Within PBEsol on HSE06 geometries, a substitutional nickel atom in elemental silicon (charge -2, spin 1, about C3v symmetry, nucleus: Si with 4 Si at 2.36 to 2.37 Å, 3.8 Å from the atom with the most spin, mean of 6 alike) (remark: the isotropic part lacks core polarization) is found to have a Fermi-contact hyperfine coupling a for silicon-29 of -14.0 MHz and an anisotropic part b of the silicon-29 hyperfine interaction (where A∥ = a + 2b) of -1.65 MHz.